Computed values

With PET-OMat-S+D3(BJ) (machine-learned potential), we obtain for Ga2PAs [Pmn21] a K_0 of 74 GPa.